{"compound": "C at the Σ11 (113)[1-10] symmetric tilt grain boundary in fcc Ag", "system": "one solute atom per 0.70 nm²", "method": "r2SCAN", "remark": "this method missed its lab check", "solute trapping energy at the most stable trap site relative to an interstitial site in bulk Ag, negative if trapped [eV]": -0.31}